Calculated properties

Task: estimate the HSE06 hybrid DFT result for Cs2Te3 in Cmc21.
Answer: calculated energy gap 1.16 eV

Task: estimate the HSE06 with independent particles, at long wavelengths result for Fe2O9Sr3Te in P-3m1.
Answer: static birefringence Δn (HSE06, IPA) 0.011 and long-wavelength refractive index (HSE06-IPA) 2.00